{"compound": "Mg4In5Ga", "space_group": "P-1", "system": "(001) surface, 13.5 Å film", "method": "PBEsol", "surface energy per unit area [J/m2]": 0.67}
{"compound": "monoclinic CaLa₂InO", "space_group": "No. 10", "system": "Pb-on-In substitution, 1 in 6", "method": "PBEsol", "unit-cell parameter a [Å]": 4.850, "unit-cell edge length b [Å]": 5.010, "unit-cell parameter c [Å]": 5.010, "⟨d⟩ from the doped site to its 12 NNs [Å]": 3.513, "change in cell volume per atom [%]": -0.035}
{"compound": "trigonal SrCaNi₃(11-20) surface", "space_group": "No. 156", "system": "8.0 Å film", "method": "r2SCAN", "density of states N(E) averaged over approximately EF ± 0.2 eV [states/eV per atom]": 1.103}
{"compound": "Fe₃Sn", "system": "film, in (10-10) orientation,, about 9 Å thick", "method": "PBEsol", "work function φ [eV]": 4.63}
{"compound": "triclinic Te₂As₂S", "space_group": "No. 2", "system": "isolated sheet, 1 layer", "method": "LDA", "CBM depth below vacuum [eV]": 4.85}
{"compound": "cubic NiGe₂", "space_group": "No. 225", "method": "LDA", "density of states N(E) averaged over approximately EF ± 0.4 eV [states/eV per atom]": 0.385}
{"compound": "trigonal Ba₃SrNb₂O₉", "space_group": "No. 164", "method": "PBEsol", "unit-cell parameter a [Å]": 5.899, "unit-cell parameter c [Å]": 7.709, "calculated density [g/cm³]": 5.928, "average nearest-neighbor distance [Å]": 2.157, "average distance from Nb to its 3 nearest neighbors [Å]": 1.888}
{"compound": "tetragonal Co₃Ni₄Cu", "space_group": "No. 99", "method": "HSE06", "remark": "doubtful: the cell isn't fully relaxed", "density of states N(E) averaged over approximately EF ± 0.4 eV [states/eV per atom]": 0.416, "spin polarisation of the electronic states near the Fermi level [%]": -47.43, "largest local spin magnetic moment μ_spin [μB]": 2.175}